Simulation summary

## rubidium indium oxide (RbIn$_{3}$O$_{5}$) (No. 62), (1 0 1) slab
DFT-r2SCAN results
γ$_{surf}$: 0.66 J m-2

## Ag4(SO4)Se (P213), (100) surface
DFT-r2SCAN results
γ$_{surf}$: 0.31 J m-2

## yttrium hafnium nitride (YHf$_{2}$N$_{2}$) (No. 71), (0 1 1) slab
DFT-r2SCAN results
γ$_{surf}$: 1.98 J m-2

## Pb2OSe (P4/nmm), (102) surface
DFT-r2SCAN results
remark: perhaps lowered by a distortion
γ$_{surf}$: 0.16 J m-2

## Sc7P3 (P63mc), (10-11) surface
DFT-r2SCAN results
γ$_{surf}$: 1.32 J m-2

## BaTe2O6 (Cmcm), (021) surface
DFT-r2SCAN results
remark: may be polar
γ$_{surf}$: 0.81 J m-2

## LiBi (P4/mmm), (101) surface
r2SCAN+rVV10 results
γ$_{surf}$: 0.46 J m-2

## lanthanum tantalum oxide (LaTa$_{3}$O$_{9}$) (No. 11), (1 0 1) slab
DFT-r2SCAN results
γ$_{surf}$: 0.66 J m-2

## double perovskite TaInCa$_{2}$O$_{6}$, (1 1 1) slab
DFT-r2SCAN results
γ$_{surf}$: 1.38 J m-2

## ordered SnTe$_{0.5}$S$_{0.5}$ (No. 11), (1 0 0) slab
DFT-r2SCAN results
γ$_{surf}$: 0.10 J m-2

## Ba-Cd-Bi compound BaCdBi$_{2}$ (No. 139), (1 1 8) slab
DFT-r2SCAN results
γ$_{surf}$: 0.47 J m-2

## manganese cobalt germanide (Mn$_{3}$Co$_{4}$Ge) (No. 166), (01-15) slab
DFT-r2SCAN results
γ$_{surf}$: 2.37 J m-2

## tetragonal YOF (P4/nmm), (201) surface
DFT-r2SCAN results
γ$_{surf}$: 0.97 J m-2

## Rb2Cd5As4 (Cmcm), (010) surface
r2SCAN+rVV10 results
γ$_{surf}$: 0.59 J m-2

## Hf-V-Mo compound HfVMo (No. 74), (1 1 2) slab
DFT-r2SCAN results
γ$_{surf}$: 2.68 J m-2

## Hg8In (C2/m), (011) surface
r2SCAN+rVV10 results
remark: perhaps lowered by a distortion
γ$_{surf}$: 0.47 J m-2